DFT results

tantalum at the Σ19 (116)[1-10] symmetric tilt boundary of body-centered cubic Mo, Mo substitutional site, 1.6 Å off the boundary plane, 1 solute/0.61 nm² / r2SCAN (remark: this method missed its lab check) / energy of the segregated solute minus that of the solute on a substitutional site in bulk Mo -0.01 eV